Simulation summary

Task: estimate the HSE06+rVV10 on r2SCAN+rVV10 geometries result for lone tin atom on a free-standing one-layer 1H-WSe2 membrane with one missing Se atom in the top face (where it lands from above, in a periodic sheet of 80 atoms).
Answer: highest occupied level relative to vacuum on the atom side -5.35 eV and LUMO energy referenced to vacuum at the atom-bearing face -4.39 eV

Q: What does RPBE//r2SCAN+rVV10 give for the reaction Al(NMe2)2* + F* + HNMe2(g) → Al(NMe2)3* + HF(g) at a top Al atom (originally bonded to 2 O and 2 F) on amorphous-phase Al2O3, θ(F) = 7.2 nm⁻² (1.11 nm² cell) (remark: not checked against measurements; a state may be metastable; one patch of a glass that a learned potential made; the surface is metastable, as it has a lower form)?
A: The reaction energy ΔE for taking up the ligand is 1.95 eV.

Task: estimate the transition-state theory on r2SCAN+rVV10 result for the reaction C6H11O* + H2 → C6H12O + H* at a full inhibitor layer of 3-hexyne (bound by hexyne + H* → C6H11*; 2.7 per nm²) on amorphous TiO2 with 4.1 OH per nm² (1.46 nm² cell, gas at 10 Pa) (remark: this method missed its lab check on layers' densities and losses; one patch of a glass that a learned potential made; the loss may only thin the layer).
Answer: log10 of the site-normalised net rate (s⁻¹) at 150 °C, parallel reactions not considered -18.0, log10 of the site-normalised net rate (s⁻¹) at 250 °C, parallel reactions not considered -13.1, log10 of the site-normalised net rate (s⁻¹) at 350 °C, parallel reactions not considered -10.1 and log10 of the site-normalised net rate (s⁻¹) at 450 °C, parallel reactions not considered -8.1

Q: What does r2SCAN+rVV10 on rev-vdW-DF2 geometries give for an ordered monolayer of the phosphonic acid C12H24F3O3P (R-PO(OH)2 → RPO3H* + ½ H2, R = 12,12,12-trifluorododecyl) on unmodified ruthenium (0001) (3.97 molecules per nm², 1 per cell) (remark: not checked against measurements)?
A: The energy change per molecule on reaction of the gas with the uncoated surface (negative if energy is released) is -3.36 eV and the work function of the bare surface is 5.17 eV.

Q: What does B2GP-PLYP-D3(BJ)//ωB97X-D3(BJ) give for the gas-phase dissociative ionization e⁻ + AsHPh → AsPh⁺ + H + 2 e⁻ (remark: not checked against measurements)?
A: The minimum energy thermochemically required for the reaction at 0 K is 10.42 eV.

Q: What does r2SCAN-D4//PBE0-D3(BJ) give for the gas-phase reaction SiBr2I2 → SiBr2I + I?
A: The ΔH_rxn at 298 K is 262.7 kJ/mol.

Task: estimate the optB88-vdW//r2SCAN+rVV10 result for the reaction nPrCOOH → C4H7O2* + H* (by O-H scission, with the H going to the surface's N; nPrCOOH = butanoic acid) on bare TiN(100) (1.16 nm² cell) (remark: r2SCAN+rVV10 missed its lab check on barriers; the saddle may be that of another motion).
Answer: E_TS − E_IS, with the adsorbed state as initial state (IS) 0.04 eV, transition-state energy relative to the separated reactants -1.23 eV and largest barrier from any local minimum along the path 0.55 eV

Q: What does r2SCAN+rVV10 give for SiCl4 adsorbed on amorphous HfO2 with 6.7 OH per nm² (coverage 0.84 per nm², intact) (remark: not checked against measurements; one small patch, and a learned potential made the glass; at best metastable, as a reacted form is lower in r2SCAN+rVV10)?
A: The E_ads (negative for stable adsorption) is -1.48 eV.

Task: estimate the RPBE//rev-vdW-DF2 result for CH2C(CH)NC(CH3)NC(CH2)CH2 adsorbed on Ni-terminated δ-Ni2Si(100) (axes b < a < c) (remark: the same calculation in rev-vdW-DF2 missed its lab check).
Answer: E_f [CH4(g)/NH3(g)/H2(g) reference] 11.78 eV

Q: What does transition-state theory on r2SCAN+rVV10 give for one CO2 molecule in H-free amorphous silicon oxycarbide with 9 at.% C (Si42C10O64 model) (at one cell's bottleneck, in a ring of 10 Si, 1 C and 9 O atoms, centred 2.43 Å from the nearest atom of the undisturbed glass, closest contact C to O 2.52 Å) (remark: not checked against measurements; the glass is a bond-switching model; for the intact gas, which may also react with the glass; uncertain by an order of magnitude or more; a real film may be far more permeable)?
A: The decadic logarithm of the gas permeability coefficient in mol·m⁻¹·s⁻¹·Pa⁻¹ for that cell at infinite dilution and 200 °C is -19.8, the decadic logarithm of the gas permeability coefficient in mol·m⁻¹·s⁻¹·Pa⁻¹ for that cell at infinite dilution and 400 °C is -18.4 and the decadic logarithm of the gas permeability coefficient in mol·m⁻¹·s⁻¹·Pa⁻¹ for that cell at infinite dilution and 900 °C is -17.0.

Q: What does r2SCAN+rVV10//rev-vdW-DF2 give for I atom transfer from adsorbed SiIN(CH3)2 to the Si-terminated NbSi2(10-12) surface, leaving SiN(CH3)2* (remark: the same calculation in rev-vdW-DF2 missed its lab check)?
A: The forward activation barrier from the adsorbed reactant is 0.54 eV.

Task: estimate the PBEsol on r2SCAN geometries result for 1/3[2-1-10](0001) slip in SiC (No. 186) (4H polytype, in the shuffle set, under 2% tensile biaxial strain in the plane) (remark: not checked against measurements).
Answer: unstable stacking energy, atoms relaxed laterally as well as along the fault normal 3658 mJ/m²

Q: What does r2SCAN+rVV10 give for one Li atom on free-standing monolayer 1T-TiS2 with two S vacancies, one in each face and as close as they can be (where it lands) (remark: this method missed its lab check)?
A: The distance from the sheet's mid-plane is 2.74 angstrom.

Task: estimate the r2SCAN+rVV10 result for rock salt Al0.67Sc0.33N with Ti on 18.8% of the cation sites and compensating vacancies on 6.25% of the cation sites (stress-free, one quasi-random Al20Sc16Ti9N48 cell).
Answer: effective coordination number around N 5.3 and average bond length of N 2.096 angstrom

Task: estimate the transition-state theory on optB88-vdW//r2SCAN+rVV10 result for the reaction C4H12NSi* + H2 → C4H13NSi + H* at a full inhibitor layer of bis(dimethylamino)dimethylsilane (bound by SiMe2(NMe2)2 + H* → SiC4H12N* + C2H7N; 0.7 per nm²) on methylated amorphous SiO2 with 2.8 Si-CH3/nm² and 1.4 OH/nm² (model of SiOCH) (1.45 nm² cell, gas at 10 Pa) (remark: r2SCAN+rVV10 missed its lab check on layers' densities and losses; one patch of a glass that a learned potential made; the slab may have a lower form).
Answer: Arrhenius activation energy for reaction from the adsorbed state (250 °C) 2.55 eV, log10 of the first-order rate constant for reaction of the adsorbed species, in s⁻¹, at 250 °C -14.9, log10 of the reverse rate constant in s⁻¹ at 250 °C -1.1, E_a,des of the gaseous product at 250 °C (Arrhenius) 0.62 eV, common logarithm of k_des in s⁻¹ for the volatile product at 250 °C 11.2 and log10 of the reaction probability at 250 °C -27.4

Task: estimate the r2SCAN ΔSCF on r2SCAN+rVV10 geometries result for a Hf atom (bonded to 4 Cl, and to 2 N of the surface) of intact adsorbed HfCl4 on pristine AlN(10-10) (coverage 1.08 per nm²) (remark: not checked against measurements; less sure for a transition metal in a compound).
Answer: Hf 4f7/2 binding-energy shift excluding final-state relaxation, relative to Hf coordinated to 4 Cl in gaseous HfCl4 -0.27 eV

Q: What does DFT (PBEsol) give for vacancy-compensated Co-doped ZrO2 (monoclinic, P21/c) with 9.38% Co on cation sites and 4.69% vacancies on O sites (stress-free, one quasi-random Zr29Co3O61 cell) (remark: not checked against measurements)?
A: The energy above the polar orthorhombic phase (Pca2_1) is -47.4 meV per formula unit.

Task: estimate the ωB97X-D3(BJ) result for the product complex for the gas-phase ligand-exchange reaction Al(CH3)2Cl + Zn(C2H5)2 → Al(C2H5)(CH3)Cl + Zn(C2H5)(CH3) (singlet).
Answer: Zn-C internuclear distance for the bond formed in going from reactants to products 2.13 angstrom and MBO of the Zn–C bond that forms in the reaction 0.64

Task: estimate the rev-vdW-DF2 result for breakdown of Ni(CO)4 already adsorbed on Ni/Si-terminated NiSi(111) into Ni(CO)3* and CO* (remark: this method puts whole depositions too far uphill).
Answer: reaction energy for separately adsorbed reactants and products -0.69 eV

Task: estimate the r2SCAN on r2SCAN+rVV10 geometries result for the adsorbed product of the step Hf(NMe2)4 → Hf(NMe2)3* + NMe2* on pristine GaN(10-10) (coverage 1.01 per nm²) (remark: the product may have lower forms).
Answer: adsorbate-induced VL shift vs. the surface before adsorption -1.50 eV

Q: What does ωB97M-V/SMD//B3LYP-D4 give for the intermediate in the aqueous cleavage of the Si-Si bond of SiH(SiH3)2-SiH3 (a cluster model of silicon) by water (3 further explicit waters, in pure water, direct path with no adduct; at this point: with the bond broken and a new group on the center)?
A: The Si–Si(leaving group) Wiberg bond index is 0.03, the IAO-derived charge of the silicon center is 0.65 e, the IAO partial charge of the leaving silicon atom is -0.21 e and the new-bond Si–O Wiberg index is 0.72.

Task: estimate the r2SCAN ΔSCF on HSE06 geometries result for an O atom (bonded to 2 Si at 1.58 to 1.75 Å with an angle of 155°; 2.3 Å from the defect's centre; 1.6 Å into the amorphous SiO2 from the interface at the C face (000-1) of 4H-SiC) at interstitial H (charge -1; 1.7 Å into the amorphous SiO2 from the interface at the C face (000-1) of 4H-SiC) in a stack of SiO2 on the polar faces of 4H-SiC (remark: atoms' shifts narrowly missed their lab check; one small model of the interface; atoms move off their sites).
Answer: O 1s core-level shift relative to the same atom in the defect-free structure -1.79 eV

Q: What does RPBE-D3//r2SCAN+rVV10 give for iPrOH adsorbed on Si(100)-(2×1), with one Cl on each dimer atom (coverage 0.85 per nm², intact) (remark: not checked against measurements)?
A: The E_ads (negative for stable adsorption) is -0.25 eV.

Q: What does ωB97X-D3(BJ) give for the product complex of the gas-phase silylation Al(C2H5)3 + Si2H6 → Al(C2H5)2(SiH3) + SiH3CH2CH3 (singlet)?
A: The Si-C internuclear distance for the bond formed in going from reactants to products is 1.86 angstrom and the MBO of the Si–C bond that forms in the reaction is 1.09.

Task: estimate the ωB97M-V//r2SCAN+rVV10 result for the reaction Ga(N2H4)* + 3 F* → Ga vacancy + GaF3(N2H4)(g) at a top Ga atom (originally bonded to 3 F and 2 O) on fluorinated β-Ga2O3(010), with 11.6 F per nm² (1.37 nm² cell) (remark: not checked against measurements; the surface is metastable, as it has a lower form).
Answer: energy required for desorption of the etch product 5.39 eV

Task: estimate the RPBE//rev-vdW-DF2 result for breakdown of CH2NH2 already adsorbed on Co/Si-terminated CoSi(100) into CH2* and NH2*.
Answer: forward activation barrier from the adsorbed reactant 1.02 eV

Q: What does CCSD(T)//ωB97X-D3(BJ) give for the gas-phase dissociative electron attachment e⁻ + AuMe(NH3) → Au(NH3) + CH3⁻ (remark: not checked against measurements)?
A: The minimum energy thermochemically required for the reaction at 0 K is 3.33 eV.

Q: What does ωB97M-V//ωB97X-D3(BJ) give for the gas-phase dissociative ionization e⁻ + W(CO)(NO) → W(CO) + NO⁺ + 2 e⁻ (remark: not checked against measurements; a ground state's spin is unsure)?
A: The minimum energy thermochemically required for the reaction at 0 K is 12.48 eV.

Q: What does PBEsol on HSE06 geometries give for Fe on Zr's site in monoclinic ZrO2 (P21/c) (charge 0, spin 2, about C1 symmetry, nucleus: Fe with 6 O at 1.82 to 2.31 Å, part of the defect and with the most spin) (remark: the ground state is unsure)?
A: The Voronoi spin population of the atom is 3.268 electrons.

Q: What does ωB97M-V//ωB97X-D3(BJ) give for gaseous Sn(OH)3 (name: trihydroxotin)?
A: The ΔE_relax (cation, neutral geometry → cation geometry) is -1.09 eV and the energy change on structural relaxation of the anion after vertical electron attachment is -0.81 eV.

Q: What does HSE06 hybrid DFT give for F on O's site in a stack of monoclinic HfO2(001) between Ti3AlC(001) electrodes (8.6 Å from the electrode's outer plane at interface 1, in the monoclinic HfO2, at a site bonded to 3 Hf, 7.5×10¹³ per cm²) (remark: one site in one model; run without spin; not checked against measurements)?
A: The E^f at E_F of the metal electrode, vs. F2 and O2 molecules is 1.13 eV.

Q: What does RPBE on rescaled rev-vdW-DF2 geometries give for O in place of one N atom 0.8 Å below the N-terminated ε-TaN(10-11) surface (remark: the same calculation in rev-vdW-DF2 missed its lab check on pure metals)?
A: The substitution energy (O taken from gaseous H2O minus H2, N returned to gaseous NH3 minus 3/2 H2) is -0.24 eV and the segregation energy ΔE_seg referenced to a like site 4.8 Å beneath the surface (negative values favour this site) is -0.81 eV.